First-principles data

PET-MAD-S 1.6 (machine-learned potential) predicts that trigonal Cu6Hf2TaAs6 [P-31m] has an elastic constant C44 of 38.36 GPa, a Poisson's ratio (Hill average) of 0.327, a longitudinal speed of sound in a polycrystal of 4.467 km/s, a transverse speed of sound in a polycrystal of 2.263 km/s and an elastic Debye temperature of 296.3 K.
HSE06 predicts that orthorhombic ordered Hf2Fe2IrRhAl0.5In1.5 [Fmm2] has an energy of formation of -0.43 eV/atom.
PBEsol gives rhombohedral Mg2NiGaO6 [R3] a density of states within about 0.2 eV of the Fermi level of 0.587 states/eV per atom, a spin polarisation near the Fermi level of -68.06 % and a largest spin moment on one atom of 0.233 μB.
r²SCAN predicts that tetragonal Y4CGa2 [I4/mmm] has a bulk modulus of 69 GPa.
HSE12s predicts that Pt3Ag2Cu2 [C2/m] has a volume of 15.0 Å³/atom.
PET-OMat-S (machine-learned potential) gives hexagonal ScAgNiGa [P-6m2] a lowest optical phonon at the zone centre (negative if imaginary) of 82.67 cm⁻¹.
r²SCAN gives AlB5N6 [P3m1] (-2.4% biaxial strain in the (10-10) plane) an energy relative to the unstrained cell of 23.16 meV/atom and a mean in-plane stress, positive in tension of -23.85 GPa.
PBEsol predicts that tetragonal ordered Hf0.5Ti0.5Ir2Zn [I-4m2] has a density of states within about 0.4 eV of the Fermi level of 0.369 states/eV per atom and an energy relative to the P4/mmm order with 100% unlike pairs of 74.59 meV/atom.
r²SCAN predicts that Ca3SiO [Imma] (-4.5% biaxial strain in the (010) plane, other dimensions held) has a mean distance to the nearest neighbour of 2.433 Å, a shortest distance from Si to its first shell of neighbours of 3.048 Å and a longest distance from Si to its first shell of neighbours of 3.356 Å.
r²SCAN-L gives tetragonal BaCaMnO4 [I4mm] (uniaxial strain ∥ [001]: +0.5%) a net moment of 0.00 μB/atom.
r²SCAN predicts that tetragonal K2CdSiTe4 [I-42m] (+3% isotropic strain within the (110) plane) has an energy relative to the unstrained cell of 8.181 meV/atom and a mean in-plane stress, positive in tension of 1.240 GPa.
HSE06 gives trigonal KNiO6I [P312] (uniaxial strain ∥ [0001]: +1.2%) a lattice constant a of 4.929 Å, a lattice constant c of 6.193 Å, a density of 4.086 g/cm³, a mean distance to the nearest neighbour of 1.964 Å, a shortest distance from O to its first shell of neighbours of 1.863 Å and a longest distance from O to its first shell of neighbours of 1.871 Å.
AM05 predicts that orthorhombic MnAl [Imma] (spin polarization neglected) (remark: doubtful: it includes the strain energy of another functional's geometry) has an energy relative to the ferromagnetic start of 111.2 meV per Mn atom.
vdW-DF3-opt1 predicts that orthorhombic CsHgZnSe2 [Cmme] has a calculated band gap of 0.00 eV.
r²SCAN predicts that SrTiN2O8 [C2/c] (-3.6% biaxial strain in the (100) plane) has a volume of 11.0 Å³/atom.
PBEsol predicts that Bi2TeO6 [Cmce] (at 9 GPa) has a calculated band gap of 1.48 eV.
MACE-MPA-0+D3(BJ) (machine-learned potential) predicts that rhombohedral Lu6MoO12 has a shear modulus (Hill average) of 65.51 GPa, a Young's modulus (Hill average) of 172.4 GPa, an elastic constant C11 of 233.9 GPa, an elastic constant C12 of 126.1 GPa, an elastic constant C13 of 98.76 GPa and an elastic constant C33 of 292.2 GPa.
PBEsol predicts that triclinic ordered MgSi0.5Ge0.5PAs [P1] (P1 ordered phase, 58% dissimilar pairs) has a calculated band gap of 1.17 eV.
PET-OMat-S (machine-learned potential) predicts that CsKCa2Sb2 [P4mm] has an energy of formation of -0.80 eV/atom.
r²SCAN predicts that monoclinic ordered Ba0.5Sr0.5AsO3 [Cm] has a density of 5.210 g/cm³, a mean distance to the nearest neighbour of 1.931 Å, a lattice constant a of 10.50 Å, a lattice constant b of 5.448 Å, a lattice constant c of 6.039 Å and a β of the conventional cell of 119.7 °.
HSE06 gives trigonal Ga4AlBN6 [P3m1] a calculated smallest direct gap of 3.679 eV and a hole mass (harmonic mean over directions) of 0.602 m_e.
r²SCAN gives cubic UIrSb [F-43m] an elastic Debye temperature of 208.5 K.
HSE06 predicts that tetragonal RbAgHgTe2 [I-4m2] has a calculated band gap of 0.87 eV.
PBEsol predicts that tetragonal LaLuN2 [P4/mmm] has an elastic constant C44 of 97.96 GPa, a Poisson's ratio (Hill average) of 0.235, a longitudinal speed of sound in a polycrystal of 5.526 km/s, a transverse speed of sound in a polycrystal of 3.252 km/s and an elastic Debye temperature of 427.9 K.
r²SCAN gives tetragonal CrPt2Al [P4/mmm] an energy of formation of -0.73 eV/atom.
r²SCAN gives orthorhombic K2BaIrO5 [Immm] (under an applied pressure of 8 GPa) a longest distance from Ir to its first shell of neighbours of 1.932 Å and a change in volume of -7.994 %.
HSE06 gives orthorhombic BaAg2SiO3Se [Cmm2] (+1% isotropic strain within the (100) plane) a longest distance from Ba to its first shell of neighbours of 2.850 Å and a strain normal to the (100) plane of -0.816 %.
HSE06+D3(BJ) predicts that orthorhombic C3Se2 [Cmce] has a mean electron mass of 1.00 m_e.
PBEsol predicts that Sr2HfZrP4 [Cmmm] (P2/m order with 62% unlike pairs) has a volume of 21.5 Å³/atom.
rVV10 gives C9H9ClO3 [P21] (at 1 GPa) a calculated smallest direct gap of 2.806 eV.
evGW@r²SCAN gives cubic LiBa4Bi3O12 [Im-3m] (lattice fixed to that of LiBa4Ta3O12) a calculated smallest direct gap of 2.865 eV and a median energy of the optical transitions of 10.10 eV.
r²SCAN+D3(BJ) predicts that monoclinic Ag2HgSiSSe3 [Cm] has a hole mass (harmonic mean over directions) of 0.726 m_e.